Within RPBE//r2SCAN+rVV10, the etch step (*O)3SiH + HF(g) + H2O(g) → (*O)2SiHF + *OH + H2O(g) (HF breaking the Si-O back bond, with H2O as the proton's relay) on α-cristobalite SiO2(101) with 4.9 × 10¹⁴ Si-H cm⁻² (1.63 nm² surface cell) (remark: not checked against measurements) is found to have a co-adsorption energy of both molecules before reaction (negative if bound) of -0.25 eV, a reaction energy (from the separated reactants to the separated products) of 0.51 eV, a reaction energy (from the separated reactants to the separated products, at the best site found) of -0.07 eV and a reaction energy (from the separated reactants to the adsorbed products, before desorption) of 0.37 eV.